Calculations on a defect pair of tantalum incorporated on the hafnium sublattice and an interstitial hydrogen atom in HZO (HfZrO4) (space group Pc, No. 7) (polar orthorhombic phase, Hf and Zr in alternate (001) planes, charge +1, spin 1/2, about C1 symmetry, nucleus: Hf with 7 O at 2.08 to 2.21 Å and 1 H at 2.44 Å, 3.85 Å from the atom with the most spin) with HSE06 (remark: hardly checked against measurements for such a metal; this charge is never the stable one; the isotropic part lacks core polarization) yield a principal ¹⁷⁷Hf hyperfine value (smallest in size) of 3.25 MHz, a principal ¹⁷⁷Hf hyperfine value (middle in size) of 3.52 MHz and a principal ¹⁷⁷Hf hyperfine value (largest in size) of 4.54 MHz.
With HSE06, we obtain for a defect pair of barium incorporated on the hafnium sublattice and an interstitial hydrogen atom in monoclinic hafnium oxide (space group P2_1/c, No. 14) (charge 0, spin 1/2, about C1 symmetry, nucleus: Hf with 8 O at 2.04 to 2.88 Å, 2.15 Å from the atom with the most spin) (remark: this charge is never the stable one; the isotropic part lacks core polarization) a principal ¹⁷⁷Hf hyperfine value (smallest in size) of -9.27 MHz, a principal ¹⁷⁷Hf hyperfine value (middle in size) of -9.65 MHz and a principal ¹⁷⁷Hf hyperfine value (largest in size) of -11.1 MHz.